RPBE on r2SCAN geometries run on Ru2Al3 (I4/mmm, No. 139), Sb diffusion by exchange with a vacancy, Sb substituting for Ru together with an Ru vacancy as the initial state, whose lowest-energy solute-vacancy complex places Sb on an Al site (remark: not checked against measurements; an upper bound; activation energies built on it missed their lab check) finished: migration barrier within the (001) plane = 3.58 eV, maximum saddle-point energy of the dopant-moving jumps, with the lowest dopant–vacancy pair as zero = 2.55 eV
ωB97M-V/C-PCM//B3LYP-D4 with no outer waters run on the aqueous equilibrium [Ru(C6H4O2)2(H2O)2]⁻ + C6H4O2²⁻ ⇌ [Ru(C6H4O2)3]³⁻ + 2 H2O, ligand, in any protonation state: catecholate (remark: the same calculation in ωB97M-V/SMD missed its lab check) finished: log10 of the stability constant at 25 °C = 24.1
optB88-vdW//rev-vdW-DF2 run on CH3CH2I adsorbed on Ir(111) with an F precoverage of 11.6 nm⁻², 1.03 nm² of surface per periodic cell (remark: the same calculation in rev-vdW-DF2 missed its lab check on clean surfaces) finished: adsorption energy, with more negative values meaning stronger binding = -2.46 eV, shift in adsorption energy vs. the clean surface (positive if weaker) = -1.33 eV
rev-vdW-DF2//r2SCAN+rVV10 run on ZrF4 in amorphous form, reaction Zr(OCH3)* + F* + Si(CH3)3(OCH3)(g) → Zr(OCH3)2* + SiF(CH3)3(g) at a top Zr atom (originally bonded to 6 F), simulation cell with a 1.39 nm² cross-section parallel to the surface (remark: not checked against measurements; one site of one small amorphous model) finished: reaction energy for uptake of the ligand = -0.33 eV
RPBE-D3//r2SCAN+rVV10 run on ZrCp(NMe2)3 adsorbed on bare monoclinic HfO2(001), intact molecule, surface coverage 0.95 nm^-2 (remark: not checked against measurements; partly dissociated, with a bond stretched by over 18%; the surface is metastable, as it has a lower form; a bond of the surface opens) finished: Ead (negative values indicate attraction to the surface) = -3.20 eV
PBE0-D3(BJ)//ωB97X-D3(BJ) run on reactant complex (RC) of the silylation CuI(g) + Si2Cl6(g) → Cu(SiCl3)(g) + SiCl3I(g), 2S+1 = 1 (remark: not checked against measurements) finished: enthalpy minus the summed enthalpies of the isolated reactants, all at 298 K = -73.6 kJ/mol
HISS run on regular Si-O bond near the o-HfO2(100)/a-SiO2 interface, 0.6 Å into the amorphous SiO2 from interface 1, total charge 0, reaction: among the atoms of Si-O + H2O, a step that breaks Hf-O, Hf-O and O-H and forms Hf-O and O-H (remark: one path at one site in one model; a more direct path may be much lower; not checked against measurements) finished: ΔETS vs. neutral site + H2O(g) = 1.00 eV
RPBE on rescaled r2SCAN geometries run on osmium monosilicide (Pm-3m, No. 221), freestanding 1.1 nm thick membrane with (111) surface orientation, made, 13-layer slab, Si-terminated on both sides (remark: not checked against measurements) finished: formation energy per atom relative to the bulk compound at 0 K (chemical potential of excess atoms taken from silicon in the diamond structure) = 0.182 eV/atom, surface energy per nominal area at 0 K (excess atoms referenced to diamond-cubic Si) = 1.24 J/m^2
r2SCAN meta-GGA run on Cd-doped InAlP2 (P-4m2, 6.25% of In sites substituted, 6.8×10²⁰ cm⁻³), ordered alloy, periodic dopants in charge state q = 0, undoped lattice parameters from r2SCAN, w/o SOC (remark: the same calculation in HSE06 missed its lab check) finished: m*h,opt = 0.687 mₑ, unscreened plasma energy ħω_p = 1.17 eV
r2SCAN+rVV10 run on (001)-oriented polar orthorhombic ZrO2 (space group Pca2_1) between short-circuited titanium-terminated TiN(111) electrodes, 8 cation planes thick, rock-salt TiN strained to fit the film, abrupt single-domain model, polarization counted from cubic fluorite, with 1 O added for each outermost cation at its top interface, at the top electrode (remark: this method missed its lab check; includes any change in the interface's bonding) finished: ΔφBn on switching P from pointing toward the electrode to pointing away from it = 0.14 eV, effective screening length of the electrodes = 0.013 Å
HSE06 hybrid DFT run on 4H-SiC (P63mc), vanadium (V, which isn't a vacancy) on Si's site next to interstitial H, 4H polytype, charge -2, spin 1, on the quasi-cubic site of Si, about Cs symmetry, nucleus: Si with 4 C at 1.82 to 1.91 Å, 3.08 Å from the atom with the most spin, mean of 2 alike finished: Voronoi atomic spin population ρ = 0.005 electrons, spin-up minus spin-down s occupation in the atom's PAW sphere = 0.003 electrons, spin-up minus spin-down p occupation in the atom's PAW sphere = 0.003 electrons
HSE06 on r2SCAN+rVV10 geometries run on a bilayer of boron phosphide on WSSe (S-W-Se from the bottom) in AbA Ba stacking, sites lettered from the bottom, anions in capitals, strained to a common lattice (remark: not checked against measurements) finished: VBM energy at K with the top-side vacuum level set to zero = -5.386 eV, layer 1 character of the valence-band maximum (bottom layer = 1) = 100 %, layer 2 character of the valence-band maximum (bottom layer = 1) = 0.00 %, E_CBM(K) − E_vac (top side) = -4.104 eV, CBM weight on layer 1 from the bottom = 5 %, CBM weight on layer 2 from the bottom = 95 %